First-principles data

Within DD-PBE0 on HSE06 geometries, Hg on the Si site in zinc-blende Si0.5Ge0.5 (an ordered alloy, charge -1, spin 1/2, about Cs symmetry, nucleus: Ge with 3 Si at 2.36 to 2.39 Å and 1 Hg at 2.51 Å, 4.1 Å from the atom with the most spin, mean of 2 alike) (remark: sensitive to the k-mesh; the isotropic part lacks core polarization) is found to have a ⁷³Ge isotropic HF parameter a of -2.64 MHz and a uniaxial part (A∥ − A_iso)/2 of the Ge-73 hyperfine tensor of -2.06 MHz.

Within r2SCAN, Gd on the Hf site in zircon-type hafnium orthosilicate is found to have a number of unpaired electrons outside 4f shells in charge state 0 of 1 and a number of unpaired electrons outside 4f shells in charge state -1 of 0.0.

Within ωB97M-V/SMD//B3LYP-D4, the third intermediate in the aqueous cleavage of the Si-O bond of Si(C6H5)(OH)2-OSiH3 (a cluster model of a low-k film or a silane's monolayer) by HF with H3O⁺ (3 further explicit waters, etchant at 1 mol/L, its parts already together, associative path; at this point: adduct) is found to have a Wiberg bond index of the Si–O bond to the leaving group of 0.32, an IAO atomic charge at the Si centre of 1.83 e, a q_IAO(leaving O) of -0.84 e and a WBI of the newly formed Si–F bond of 0.53.

The Si-vacancy pair (Si_Hf–V_O) in HfO2 (hafnia) in #29 (charge +2, at a 3-fold site of O, C1 symmetry, local vibrational mode: the 2nd highest of 2, mainly a stretch of O-Si) was studied in PBEsol at r2SCAN's lattice (remark: its lab check passed, but had no case like this; the structure may be metastable in r2SCAN; may lie within the host's longitudinal optical band), where its wave number within the harmonic approximation equals 798 cm^-1.

Within RPBE//rev-vdW-DF2, H elimination from adsorbed SiH3CH3 to adsorbed SiH2CH3 on Si-terminated IrSi(011) (lattice axes b < a < c) carrying 7.6 preadsorbed Si/nm² (in-plane cell area 1.57 nm²) (remark: the reactant is unbound in this method, so this means little) is found to have an E_a from the adsorbed reactant of 0.35 eV.

the gas-phase ion-pair formation e⁻ + Mo(MeCp)(NO) → Mo(MeCp)⁺ + NO⁻ + e⁻ was studied in CCSD(T)//ωB97X-D3(BJ) (remark: not checked against measurements; some of this molecule's thresholds have a large triples correction; a ground state's spin is unsure; spin-contaminated), where its minimum energy thermochemically required for the reaction at 0 K equals 9.22 eV.

A Cl atom (in Cl3Hf; bonded to Hf, and to Y of the surface; one of 2 alike) of reacted HfCl4 (split into Cl3Hf (on O and Y) and Cl (on Y)) on uncovered (111) face of Y2O3 in its bixbyite form (adsorbed at an areal density of 0.52/nm²) was studied in HSE06 ΔSCF on r2SCAN+rVV10 geometries (remark: not checked against measurements; other products may be lower), where its Cl 2p3/2 core-electron binding energy shift (ΔCEBE) relative to Cl bound to Hf in an isolated HfCl4 molecule equals -3.27 eV.

Within LAK ΔSCF on r2SCAN geometries, a Ga atom (with a share of the trapped electrons; neighbours O at 1.89, 1.98 and 2.00 Å; nearest metal Zn at 2.54 Å; 2.34 Å from the defect) at interstitial H (charge -1; as a hydroxyl; nearest metals Zn at 2.3 Å, Ga at 2.3 Å, Ga at 2.4 Å, Ga at 2.7 Å and Ga at 3.0 Å) in non-crystalline Ga-Zn oxide of metal composition Ga:Zn = 5:1 (remark: not checked against measurements; a learned potential made the glass; metals trap two of the electrons; includes a lasting rearrangement of the glass; without the cell's charged background, about 0.2 eV higher per unit of positive charge) is found to have a Ga 2p BE shift vs. mean Ga BE of the defect-free film of -0.64 eV.

Within r2SCAN-D4/SMD//B3LYP-D4, the aqueous cleavage of the Si-O bond of Si(OH)3-OSi(CH3)3 (a cluster model of a silylated oxide or low-k film) by water (3 further explicit waters, in pure water, an alternative to the lowest path found, associative path) (remark: this method missed its lab check) is found to have a Gibbs free energy barrier at 25 °C (largest rise from the reactants or any preceding minimum) of 88.0 kJ/mol.

cubic BN (F-43m) with S on 6.25% of the N sites (5.3×10²¹ cm⁻³) (periodic array of neutral dopants, at the undoped r2SCAN lattice, no spin-orbit coupling) was studied in TASK on r2SCAN geometries (remark: the same calculation in HSE06 missed its lab check), where its calculated carrier-induced bandgap shift at matched electron density (undoped host, uniform neutralising background) equals -0.117 eV, its optical effective mass of the undoped host with the same number of electrons added in a jellium background equals 0.450 m_e and its unscreened plasma energy E_p of the undoped host with an equal conduction-electron density on a uniform positive background equals 4.03 eV.

The reaction Si* + WCl6(g) → [1 W in Si's place, with 2 Cl adsorbed]* + SiCl4(g) at a top Si atom (originally bonded to 4 O) on amorphous SiO2 with 1.4 free OH per nm² (surface area of 1.45 nm² per cell) was studied in RPBE//r2SCAN+rVV10 (remark: not checked against measurements; a state may be metastable; another Si also takes a fifth neighbour, which the equation doesn't show; one patch of a glass that a learned potential made; the site is in a strained three-membered ring; the surface is metastable, as it has a lower form), where its reaction energy of the conversion equals -0.73 eV.

Within DD-r2SCAN, Ag on the Zn site in cubic zinc sulphide (total spin moment of 1 μB in the 0 charge state and 0 μB in the -1 charge state) (remark: such values missed their lab check) is found to have a vertical photoluminescence energy for electron capture at charge 0 of 2.87 eV, a vertical excitation energy from the defect level to the CBM, initial charge state -1 of 3.37 eV, a classical (Franck-Condon) emission energy for radiative hole capture at charge -1 of 0.57 eV and an optical ionization energy (vertical) for hole detrapping from charge 0 of 1.07 eV.

Within r2SCAN, vacancy-mediated Bi diffusion in V2N (divanadium nitride) in #162 (on the V sublattice, in a pair with one V vacancy) (remark: not checked against measurements; activation energies built on it missed their lab check) is found to have an E_m in the (001) plane of 3.72 eV, an upper bound on the migration barrier for three-dimensional diffusion of 3.99 eV and a highest transition-state energy among the impurity hops, referenced to the ground-state impurity–vacancy complex of 3.10 eV.

Within r2SCAN, InAs (indium(III) arsenide) in #216 (pure shear stress on the (110) plane in the [1-10] direction) is found to have a stored elastic energy under 42% shear deformation of 239.0 meV per atom, a stored elastic energy under 45.5% shear deformation of 272.1 meV per atom, a stored elastic energy under 49% shear deformation of 305.8 meV per atom and a stored elastic energy under 52.5% shear deformation of 339.6 meV per atom.

Within RPBE//r2SCAN+rVV10, the removal of one surface atom as Si(g) on S adsorbed on clean Si(100)-p(2×2) with tilted dimers, 1.7 atoms/nm² (surface area of 1.18 nm² per cell) (remark: not checked against measurements; an upper bound) is found to have a removal energy at the easiest site found, with any ligands taken from the surface of 4.73 eV.

Zn replacing Cu at the (211) twin in θ CuAl2 (areal solute density 1/0.74 nm⁻²) was studied in r2SCAN (remark: not checked against measurements), where its energy of the solute at its most stable segregation site minus that on a substitutional site in bulk CuAl2 equals -0.19 eV.